crystal, symmetry, system, functional, remark, result
rhombohedral ZnGaON, R3m, "temperature: 300, grain: 20", r2SCAN meta-GGA, -, "largest eigenvalue of κ_lat (r2SCAN, phonon BTE, T = 300 K) 60.78 W/m·K; isotopically pure average lattice thermal conductivity at 300 K (r2SCAN, BTE) 63.86 W/m·K; r2SCAN BTE 4ph share of heat-carrying phonon scattering at T = 300 K 6.4 %; phonon mean free path at 50% cumulative lattice thermal conductivity at 300 K (BTE, r2SCAN) 196.2 nm; κ_lat along the a axis at 300 K from the phonon Boltzmann equation in r2SCAN 60.78 W/m·K; r2SCAN lattice thermal conductivity κ_L in the b direction at 300 K from the phonon Boltzmann equation 60.78 W/m·K"
(0001) rhombohedral Cs2NaPt3RhTe6 surface, R-3m, -, r²SCAN+rVV10, may be polar, specific surface energy 0.4 J m-2
CaMgAlCN, P3m1, -, r2SCAN meta-GGA, -, ρ_calc 3.00 g/cm3; E_compound − E_competing phases 134 meV atom⁻¹; cohesive energy (E_coh) 4.60 eV per atom
orthorhombic Mg5Rh6Tl, Immm, -, r2SCAN meta-GGA, -, ρ_calc 8.57 g/cm3; E_compound − E_competing phases 2 meV atom⁻¹; cohesive energy (E_coh) 4.02 eV per atom; DOS(E_F) 0.44 per eV per atom
cubic BeAl31As32, P-43m, -, "r²SCAN, quasi-harmonic to first order", -, "average linear CTE at 300 K (r2SCAN) 4.7 ppm/K; average linear thermal expansion coefficient from 300 to 1000 K calculated with r2SCAN 5.6 ppm/K; Grüneisen γ (300 K, r²SCAN) 0.66; thermal pressure coefficient αK_T at 300 K calculated with r²SCAN 1.05 MPa/K"
triclinic (NO)(PF6) (nitrosyl hexafluorophosphate), P1, -, r²SCAN+rVV10, -, magnetic moment per atom 0.0 μB/atom
(10-10) hexagonal Pt2InAs surface, P-6m2, -, r²SCAN+rVV10, -, specific surface energy 1.2 J m-2
orthorhombic ZnTaS3, Pnma, -, "a learned potential, on a structure that the potential relaxed and DFT didn't", -, "MLIP-relaxed volume (no DFT relaxation) 20.41 Å3/atom; MLFF formation energy E_form of the MLFF-optimised structure without DFT re-optimisation -0.968 eV per atom; MLP-predicted formation energy with respect to competing phases for a structure relaxed by the MLP only, without DFT 157 meV atom⁻¹"